Calculated properties

r2SCAN+rVV10 gives a (0001)-oriented trigonal Cs$_{2}$Zn$_{13}$Al$_{2}$ surface (P321, #150) a work function of 2.46 eV.

the study of a defect in HSE06 (with r2SCAN+rVV10's lattice and size correction) predicts that the point defect H$_\text{i}$ in monoclinic Al$_{2}$Ge$_{5}$O$_{13}$ (C2/c, #15) has a formation energy of interstitial H⁺ at the valence-band top, from H2 gas, by HSE06 of -2.30 eV.

r2SCAN+rVV10 predicts that cubic LiMgRhSn (F$\bar{4}$3m, #216) has a bulk modulus of 101 GPa.

r2SCAN predicts that the (0001) surface of Mn4Ni5Al3 (P3m1) has a surface energy of 2.13 J/m2.

r2SCAN predicts that trigonal PbScIn$_{9}$Hf(BO$_{3}$)$_{12}$ (P3, #143) has a bulk modulus of 151 GPa.

r2SCAN+rVV10 gives monoclinic CsGaC$_{7}$Sb$_{2}$ (C2/m, #12) a volume of 19.1 Å³/atom.

HSE06 predicts that LaY2N3 (P61) has a calculated band gap of 1.90 eV.

r2SCAN predicts that hexagonal Ti$_{3}$AsS$_{3}$ (P6$_{3}$/m, #176) has a formation energy of -1.44 eV/atom.

r2SCAN predicts that tetragonal LiFeIr$_{2}$ (I4/mmm, #139) (spin-unpolarized) has a volume of 12.3 Å³/atom.

HSE06+D3 predicts that monoclinic Ag$_{2}$HgSnTeS$_{3}$ (Cm, #8) has a formation energy of -0.25 eV/atom.

r2SCAN+rVV10 gives NaHf4C18S8 (P3m1) a barrier to sliding of 0.10 meV/Å² and a barrier to sliding, at the harder gap if there are two of 0.10 meV/Å².

r2SCAN+rVV10 gives trigonal Nb$_{2}$CCl$_{2}$ (P$\bar{3}$m1, #164) a net magnetic moment of 0.00 μB/atom.

r2SCAN predicts that a (01$\bar{1}$2)-oriented rhombohedral Mg$_{3}$WO$_{6}$ surface (R$\bar{3}$, #148) has a surface energy of 1.17 J/m2.

HSE06 gives orthorhombic Tl$_{2}$LaCl$_{5}$ (Pnma, #62) a calculated band gap of 4.26 eV.

r2SCAN predicts that orthorhombic CuAu$_{2}$Hg$_{2}$ (Cmmm, #65) has a formation energy of 0.02 eV/atom.

r2SCAN+rVV10, without spin-orbit coupling, over all directions predicts that hexagonal gallium sesquisulfide (P6$_{3}$cm, #185) has a mean electron effective mass of 0.42 m_e.